## Mg2ZnN2 (P63/mmc)
r2SCANh results
calculated energy band gap: 1.38 eV

## CsBiHf2O6 (R3m)
r2SCAN+rVV10 results
calculated energy band gap: 3.84 eV

## Rb2NaGaAs2 (Ibam)
HSEsol results
calculated energy band gap: 1.52 eV

## SrMgF4 (Cmc21)
an optimally tuned hybrid with spin-orbit coupling results
calculated energy band gap: 12.55 eV

## Zr3N2S2Cl2 (P-3m1)
r2SCAN+rVV10 results
calculated energy band gap: 1.36 eV

## CmAsTe (I4/mmm)
r2SCAN+rVV10 results
calculated energy band gap: 0.00 eV

## NbSe2Cl2 (P-1)
HSE06 results
calculated energy band gap: 1.88 eV

## RbNbWO6 (Ima2)
GW (G₀W₀@r2SCAN) results
calculated energy band gap: 4.47 eV

## LiBePO4 (I-4)
an optimally tuned hybrid results
calculated energy band gap: 10.81 eV

## cobalt carbodiimide (P63/mmc)
HSE06 results
calculated energy band gap: 3.21 eV

## Rb2TiF6 (Fm-3m)
HSE06 results
calculated energy band gap: 7.42 eV

## TlLuS2 (P63/mmc)
HSE06 results
calculated energy band gap: 1.72 eV

## rubidium zinc phosphate (P21)
DD-r2SCANH with spin-orbit coupling results
calculated energy band gap: 8.12 eV

## Cs4Sn5 (I4mm)
HSE06 results
calculated energy band gap: 0.23 eV

## copper(II) chloride (C2/m)
PBE results
calculated energy band gap: 0.69 eV

## MnCoIr2Si2 (P21/m)
r2SCAN results
calculated energy band gap: 0.00 eV